Computed values

1T-NiTe$_2$, (10$\bar{1}$0) facet, 6.6 Å slab by PET-OMat-S (machine-learned potential) -> surface energy 0.34 J/m²
AlBN2 (space group Cm), (010) surface, 6.8 Å film by DFT-LDA -> ionization energy 4.85 eV
Ga$_2$SeS (space group P6$_3$mc) by PBE+D3(BJ) -> electron effective mass 0.16 electron masses
NaYAgIn (space group P4mm), (110) facet, 10.3 Å slab by GGA-PBE -> work function 3.19 eV